NaSnBr3, sheet
functional: DFT-r2SCAN
valence band maximum below the vacuum level: 6.53 eV

KGeTe3 [P-1], (001) surface, 6.5 Å film
functional: N12
valence band maximum below the vacuum level: 3.39 eV

MnSe$_{2}$O$_{5}$ [C2/c, monoclinic], (001) surface plane, 7.6 Å thick layer
functional: DFT-PBEsol
valence band maximum below the vacuum level: 4.41 eV

RbLiPdF$_{6}$ [P312, trigonal], (11-20) surface plane, 7.9 Å thick layer
functional: BEEF-vdW
valence band maximum below the vacuum level: 7.61 eV

Sr$_{3}$P$_{2}$ [P-3m1, trigonal], (10-10) surface plane, 13.2 Å thick layer
functional: mBEEF
valence band maximum below the vacuum level: 3.66 eV

Ag$_{2}$Cr$_{2}$SnS$_{6}$ [C2/m, monoclinic], (110) surface plane, 10.3 Å thick layer
functional: DFT-HSE06
valence band maximum below the vacuum level: 6.30 eV

MgCd$_{5}$Te$_{6}$ [Cm, monoclinic], (010) surface plane, 6.9 Å thick layer
functional: vdW-DF2
valence band maximum below the vacuum level: 5.66 eV

MnTeMoO6 [P21212], sheet, 1 layer
functional: DFT-r2SCAN
remark: not the ground state
valence band maximum below the vacuum level: 6.36 eV